Formula, Symmetry, Case, Functional, Remark, Result
zinc titanium nitride, I-42d, sheared by +1.12% between the [001] and [100] axes, DD-PBE0, -, calculated band gap 2.62 eV
TiHf2SiC4, P3m1, -, DFT (PBEsol), doubtful: two programs disagree under PBEsol, harmonic mean of the directional hole effective masses 3.840 mₑ
SnS2, Fd-3m, +5.4% shear strain between [001] and [110], DFT (PBEsol), -, ΔE vs. the undeformed cell 7.320 meV/atom; tangential stress 1.876 GPa
TiPtO4, I41md, on the lattice of SnPtO4, HSE06 hybrid DFT, -, calculated band gap 2.13 eV
InZrLiCa, F-43m, -, MS2, -, electronic density of states near the Fermi level (within about 0.2 eV) 0.772 states/eV per atom; mean Fermi velocity ⟨vF⟩ 2.322 10⁵ m/s
TcKRb2O4, I-4, -, HSE06 hybrid DFT, -, calculated band gap 2.25 eV
Sn2ZnPb3Te6, Amm2, -, DFT (PBEsol), without LO-TO splitting, highest phonon wavenumber at q = 0 (without LO–TO splitting) 144 cm^-1
BiZnBaH, P3m1, -, MACE-MPA-0 (machine-learned potential), -, bulk modulus K 40 GPa
Cs2Rb2AuI3, Cmmm, -, PET-MAD-S 1.6+D3(BJ) (machine-learned potential), -, enthalpy of formation -1.50 eV/atom
Zn2Ge2P2SbAs, P1, +1.6% biaxial strain in the (001) plane, MACE-MPA-0+D3(BJ) (machine-learned potential), -, ΔE vs. the undeformed cell 2.615 meV/atom; mean in-plane stress σ∥ (positive = tensile) 1.171 GPa
CuAg2Mo2, I4mm, -, HSE06 hybrid DFT, -, enthalpy of formation 0.51 eV/atom
InPdPtSc, F-43m, -, BEEF-vdW, -, lowest zone-center optical phonon frequency (negative if imaginary) 80.71 cm^-1